DFT results

Q: What does GFN1-xTB (tight binding) give for Ti4C3N [Pm-3m]?
A: The transverse speed of sound in a polycrystal is 5.133 km/s and the elastic Debye temperature is 799.6 K.